First-principles data

With HSE06, we obtain for the point defect Pt_{Ru} in Ga3Ru2Mg3 (space group P-62m, No. 189) (1 in every 6 substituted) a D(E) averaged from about 0.4 eV below to about 0.4 eV above EF of 0.354 states/eV per atom. With r2SCAN, we obtain for the point defect Co_{Ir} in BiIrTi6 (space group Pm-3, No. 200) (1 in every 4 substituted) a unit cell dimension a of 5.125 angstrom, an avg. dopant–NN distance (12 neighbors) of 2.814 angstrom and a ΔV/V (per-atom volumes) of -0.540 %. Calculations on the (10-11) facet of Zn4AgAu2 (space group R-3m, No. 166) (d_slab = 3.7 Å) with r2SCAN yield a work function of 3.9 eV. With HSE06, we obtain for the (11-20) surface of Cs4HgP2 (space group R-3m) (6.1 Å film) a conduction band minimum below the vacuum level of 1.0 eV. Calculations on the neutral point defect Bi_{In} (site 2 of 3) in Bi4Sn2In5 (space group P2/m, No. 10) (33-site supercell) with HSE06 yield a D(E) averaged from about 0.4 eV below to about 0.4 eV above EF of 0.435 states/eV per atom. Calculations on MoSrGeO5 (space group C2/c, No. 15) with PBEsol+DMFT yield a max. long-lived d moment (PM state) of 1.605 μB and a maximum short-time (τ = 0) d-shell moment of 2.106 μB. Calculations on the (100) facet of InAg8 (space group I4/mmm, No. 139) (d_slab = 13.0 Å) with vdW-DF2 (remark: doubtful: it includes the strain energy of another functional's geometry) yield a surface energy per unit area of 0.7 J/m2. With r2SCAN, we obtain for the point defect Pb_{Sn} in Sn2Ca5Sb (space group Fmmm, No. 69) (1 in every 8 substituted) a D(E) averaged from about 0.4 eV below to about 0.4 eV above EF of 0.287 states/eV per atom. With PBEsol, we obtain for the (110) facet of Ag4PdCa5 (space group P4/mmm, No. 123) (d_slab = 7.6 Å) a surface energy per unit area of 0.7 J/m2. With SCAN+rVV10, we obtain for MgCuSb (space group Pnma) a D(E) averaged from about 0.4 eV below to about 0.4 eV above EF of 0.134 states/eV per atom. Calculations on RuCrNb2N2 (space group P4mm, No. 99) with PBEsol yield a D(E) averaged from about 0.4 eV below to about 0.4 eV above EF of 0.770 states/eV per atom. Calculations on the point defect Ca_{Sr} in Pd3Sr2 (space group C2/c, No. 15) (1 in every 12 substituted) with rev-vdW-DF2 yield a D(E) averaged from about 0.4 eV below to about 0.4 eV above EF of 0.344 states/eV per atom. With LDA, we obtain for the (101) facet of Sn4Rh (space group P4/nbm, No. 125) (d_slab = 8.5 Å) a work function of 4.5 eV. Calculations on CdCN2 (space group R-3m) with M08-SO yield a calculated widest DOS gap near the Fermi level EF of 5.969 eV and a calculated energy gap between occupied and unoccupied states of 5.969 eV. With HSE06, we obtain for the (101) facet of ordered Ta0.2Nb0.8Mn (space group P4/mmm, No. 123) (d_slab = 8.9 Å) a D(E) averaged from about 0.2 eV below to about 0.2 eV above EF of 0.382 states/eV per atom. Calculations on Sn2PbTeO4Br2 (space group Amm2) with PBEsol yield a K0 of 51 GPa.